First-principles data

a film of IrO₂(100) on Ni₃C(011̄2) was studied in r²SCAN+rVV10, where its work of separation equals 3.18 J/m², its shortest distance across the interface equals 1.89 Å and its junction contact potential equals 1.41 eV.
Within r²SCAN+rVV10, Im-3m W(110) on P-6m2 LiPd(10-11) is found to have a work of separation of 3.41 J/m², a shortest distance across the interface of 2.58 Å and a junction contact potential of 1.20 eV.
a film of Ti₈C₅(011̄2) on SrS(100) was studied in r²SCAN+rVV10 (remark: this method failed a lab check: work of separation), where its work of separation equals 0.997 J/m².
Within r²SCAN+rVV10, I41/a BaWO4(001) on I41/a BaMoO4(001) is found to have a work of separation of 1.14 J/m², a shortest distance across the interface of 2.73 Å and an interface dipole (ID) of 0.00148 eV.
Within r²SCAN+rVV10, a film of KF(100) on Li₂PdO₂(001), lattice match 2 is found to have a work of separation of 0.866 J/m², a shortest distance across the interface of 1.97 Å and an interface dipole (ID) of -2.01 eV.
Within r²SCAN+rVV10, Fd-3m Gd2Ti2O7(110) on Fm-3m PbS(110) is found to have a work of separation of 0.536 J/m², a shortest distance across the interface of 2.38 Å and an interface dipole (ID) of -1.45 eV.
a film of SrS(100) on tetragonal GeO₂(100) was studied in r²SCAN+rVV10, where its work of separation equals 0.755 J/m², its shortest distance across the interface equals 2.39 Å and its interface dipole (ID) equals -2.98 eV.
P-3m1 MgO2H2(0001) on Fd-3m Ge(111) was studied in r²SCAN+rVV10, where its work of separation equals 0.220 J/m², its shortest distance across the interface equals 2.47 Å and its interface dipole (ID) equals -0.556 eV.